DFT results

compound & symmetry & system & theory & remark & result \\
\hline
C15 NbCo2 & Fd-3m & Ag substituting for Co, 1 in 16 & DFT (r2SCAN) & - & substitution energy 1.81 eV \\
CN & Pnnm & (010) surface, 10.6 Å film & r²SCAN+D3(BJ) & doubtful: it includes the strain energy of another functional's geometry & specific surface energy 2.45 J/m2 \\
Ag3VTe4 & Pmn21 & Mo substituting for V, 1 in 4 & MACE-MPA-0 (machine-learned potential) & - & substitution energy 1.12 eV \\
Si1 Te1 & Cmc2$_1$ & freestanding sheet, 3 ML & optPBE-vdW & - & ionization potential (IP) 4.68 eV \\
Cr1 S6 Sb2 & C2/m & freestanding sheet, 1-layer & hybrid DFT (HSE06) & - & WF 5.55 eV \\
Ba2Pd4SnSb3 & C222 & Ni substituting for Pd (site 2 of 3), 1 in 12 & DFT (r2SCAN) & - & density of states N(E) averaged over approximately E$_F$ ± 0.4 eV 0.508 states/eV per atom \\
Ba-Sr compound Ba$_5$Sr$_2$ & R-3m & (11-20) surface, 6.8-Å-thick slab & hybrid DFT (HSE06) & doubtful: it includes the strain energy of another functional's geometry & specific surface energy 0.30 J/m2 \\
Ge2 Si1 Sn1 & Pm & - & hybrid DFT (HSE06) & - & calculated E$_{LUMO}$ − E$_{HOMO}$ 0.074 eV \\
Pb4 S6 Se1 Sn3 & Cm & - & DFT-PBEsol & - & calculated width of the largest electronic gap close to E$_F$ 0.327 eV; calculated E$_{LUMO}$ − E$_{HOMO}$ 0.327 eV \\
(001)-oriented Cd3 Cl2 O2 surface & P2$_1$/c & 14.9-Å-thick slab & hybrid DFT (HSE06) & - & ionization potential (IP) 6.99 eV \\
Ir-Ni-Zn compound Ir$_2$Ni$_8$Zn & C2/m & (100) surface, 12.2-Å-thick slab & HISS & - & density of states N(E) averaged over approximately E$_F$ ± 0.2 eV 0.257 states/eV per atom; near-E$_F$ spin polarization 2.64 %; largest single-site spin moment (m$_{max}$) 1.034 μB \\
Ag2 Mg1 Se4 Te1 & Imma & indium dopant on a magnesium site (In$_{Mg}$), 1-in-4 replacement & hybrid DFT (HSE06) & - & density of states N(E) averaged over approximately E$_F$ ± 0.4 eV 0.115 states/eV per atom \\
Ba-Ca-Au compound BaCaAu$_{10}$ & Pmmm & neutral oxygen interstitial (O$_{i}$), 24 atoms per supercell & hybrid DFT (HSE06) & - & density of states N(E) averaged over approximately E$_F$ ± 0.4 eV 0.244 states/eV per atom \\
A15 Mo$_3$Ir & - & tin dopant on an iridium site (Sn$_{Ir}$), 1-in-8 replacement & hybrid DFT (HSE06) & - & substitution energy 0.57 eV \\
CsCeS$_2$ (cesium cerium sulfide) & R-3m & selenium dopant on a sulfur site (Se$_{S}$), 1-in-14 replacement & PBE0 & - & calculated E$_{LUMO}$ − E$_{HOMO}$ 3.115 eV; net spin magnetisation per cell 7 μB; largest single-site spin moment (m$_{max}$) 0.983 μB \\
Ti2NiAs & P-1 & Pb substituting for As, 1 in 8 & SOGGA & - & density of states N(E) averaged over approximately E$_F$ ± 0.4 eV 0.916 states/eV per atom \\